Calculated properties

1. cubic In₂O₃, Ir at the In position (IrIn), charge +1, spin 1/2, on the In site with 6 O at a mean 2.18 Å, about Ci symmetry, nucleus: Ir with 6 O at 2.00 to 2.06 Å, part of the defect and with the most spin: r2SCAN on HSE06 geometries (remark: transition-metal guests' couplings missed their lab check; the orbital term is left out, and may be large; the isotropic part lacks core polarization; in a test radical the isotropic part was over 25% off the all-electron value) anisotropic ¹⁹³Ir hyperfine constant b (A∥ = a + 2b) -20.0 MHz
2. AlN, Ir at the Al position (IrAl), charge -1, spin 3/2, about C3v symmetry, nucleus: Ir with 4 N at 2.10 to 2.14 Å, part of the defect and with the most spin: DD-PBE0 on HSE06 geometries (remark: transition-metal guests' couplings missed their lab check; the orbital term is left out, and may be large; the isotropic part lacks core polarization) anisotropic ¹⁹³Ir hyperfine constant b (A∥ = a + 2b) 1.36 MHz